4H-carborundum (P63mc), complex formed by arsenic on the silicon site and a silicon vacancy (AsSi–VSi), 4H polytype, charge -1, spin 1, on the quasi-cubic site of Si and the quasi-cubic site of Si, about C1 symmetry, nucleus: Si with 4 C at 1.84 to 1.90 Å, 1.84 Å from the atom with the most spin / PBEsol on HSE06 geometries / net unpaired spin inside the atomic Voronoi polyhedron: 0.020 electrons
diamond cubic elemental silicon (Fd-3m), osmium interstitial (Os_{i}), charge 0, spin 1, about Td symmetry, nucleus: Si with 4 Si at 2.36 Å, 6.08 Å from the atom with the most spin, mean of 24 alike / DD-PBE0 on HSE06 geometries / net unpaired spin inside the atomic Voronoi polyhedron: 0.005 electrons
monoclinic hafnium dioxide, complex formed by nitrogen on the oxygen site and nitrogen on the oxygen site (NO–NO), charge +3, spin 1/2, on the O site with 3 Hf at a mean 2.08 Å and the O site with 3 Hf at a mean 2.08 Å, about C1 symmetry, nucleus: Hf with 6 O at 2.03 to 2.23 Å and 1 N at 2.46 Å, 2.46 Å from the atom with the most spin / PBEsol on HSE06 geometries / net unpaired spin inside the atomic Voronoi polyhedron: 0.024 electrons
alpha-quartz SiO2 (P3221), vacancy of O next to a vacancy of O, charge +1, spin 1/2, about C1 symmetry, nucleus: Si with 4 O at 1.61 to 1.62 Å, 3.07 Å from the atom with the most spin / r2SCAN on HSE06 geometries (remark: this charge is never the stable one) / net unpaired spin inside the atomic Voronoi polyhedron: 0.007 electrons
HfSiO4 (I41/amd), vacancy of O, charge -3, spin 1/2, about Cs symmetry, nucleus: Hf with 7 O at 2.09 to 2.38 Å and 1 Hf at 3.06 Å, 3.06 Å from the atom with the most spin / r2SCAN on HSE06 geometries (remark: the state is in doubt) / net unpaired spin inside the atomic Voronoi polyhedron: 0.077 electrons
beta-trisilicon tetranitride (P63/m), silicon-on-nitrogen antisite (SiN), charge +2, spin 1/2, on the N site with 3 Si at a mean 1.73 Å, about C1 symmetry, nucleus: Si with 3 N at 1.68 to 1.70 Å and 1 Si at 2.33 Å, 2.33 Å from the atom with the most spin / r2SCAN on HSE06 geometries / net unpaired spin inside the atomic Voronoi polyhedron: 0.147 electrons
ordered Hf0.5Zr0.5O2 (Pc), gallium on the hafnium site (GaHf), polar orthorhombic phase, Hf and Zr in alternate (001) planes, charge +1, spin 1, about C1 symmetry, nucleus: Hf with 7 O at 2.02 to 2.23 Å, 3.76 Å from the atom with the most spin / r2SCAN on HSE06 geometries (remark: a lower, rearranged state exists) / net unpaired spin inside the atomic Voronoi polyhedron: -0.016 electrons
α-aluminium oxide, iron interstitial (Fe_{i}), charge +1, spin 3/2, about Ci symmetry, nucleus: Fe with 6 O at 2.06 to 2.08 Å and 2 Al at 2.19 Å, part of the defect and with the most spin / DD-PBE0 on HSE06 geometries / net unpaired spin inside the atomic Voronoi polyhedron: 2.796 electrons
rutile stannic oxide, complex formed by aluminum on the tin site and an oxygen vacancy (AlSn–VO), charge +2, spin 1/2, about Cs symmetry, nucleus: Sn with 6 O at 2.02 to 2.24 Å, 2.24 Å from the atom with the most spin / DD-PBE0 on HSE06 geometries / net unpaired spin inside the atomic Voronoi polyhedron: -0.006 electrons